When interstitial P in BaMg2P2 (P-3m1) is calculated with r2SCAN+rVV10 with HSE06 band edges (remark: further charges may be stable), the E_ZPL (hole capture, initial charge -1) is 1.03 eV, the Franck–Condon shift for hole capture at charge -1 is 0.29 eV, the mean energy of the phonons coupled to hole capture by a centre of charge -1 is 34 meV, the classical energy barrier for hole capture by multiphonon emission at charge -1 is 0.47 eV, the luminescence band maximum for radiative capture of a hole by the defect with charge -1 is 0.74 eV and the PL band width W(300 K) for hole capture by the -1 state is 0.31 eV.
When C substituting for O (C_O) in Ba₃O₁₈P₄V₂ (P1̄) (crystallographic site 2i, (x, y, z) = (0.05, 0.48, 0.13)) is calculated with r2SCAN with HSE06 band edges (remark: further charges may be stable), the number of unpaired electrons (q = +3) is 1, the number of unpaired electrons (q = +2) is 0.00 and the number of unpaired electrons (q = +1) is 1.
We ran HSE06 on the (121) surface of ScInO3 (Pnma) (ending in O over 3 O, from the bulk band edges) and found that its ionisation energy is 7.37 eV.
When yttrium dissolved at low concentration in Fe₆Ge₅ (C2/m) is calculated with r2SCAN (remark: it replaces Ge), the dissolution enthalpy under solute-saturated conditions is 2.15 eV, the misfit volume ΔV is 17.3 Å³ per solute atom and the solute magnetic moment is -0.2 μB.